{"compound": "Imm2 SrSi6N8(010) on Pbcm PbO(100)", "method": "r2SCAN+rVV10 with HSE06 band edges", "band offset VBM(SrSi6N8) − VBM(PbO) [eV]": -1.03, "band offset CBM(SrSi6N8) − CBM(PbO) [eV]": 0.51}
{"compound": "I-42d CdSnAs2(110) covered by P-4m2 InGaAs2(112) [zincblende (110)], lattice match 3", "method": "r2SCAN+rVV10 with dielectric-dependent hybrid r2SCAN band edges", "remark": "not checked against measurements", "band offset VBM(InGaAs2) − VBM(CdSnAs2) [eV]": -0.02, "band offset CBM(InGaAs2) − CBM(CdSnAs2) [eV]": 0.39}
{"compound": "P-4m2 CdZnTe2(100) [zincblende (110)] covered by P-4m2 HgCdTe2(100) [zincblende (110)], lattice match 3", "method": "r2SCAN+rVV10", "remark": "not checked against measurements", "band offset VBM(HgCdTe2) − VBM(CdZnTe2) [eV]": 0.12, "band offset CBM(HgCdTe2) − CBM(CdZnTe2) [eV]": -0.94}
{"compound": "Pnma LaFeO3(110) covered by Cmc2_1 Si2N2O(100)", "method": "r2SCAN+rVV10 with HSE06 band edges", "band offset VBM(Si2N2O) − VBM(LaFeO3) [eV]": -0.77, "band offset CBM(Si2N2O) − CBM(LaFeO3) [eV]": 2.23}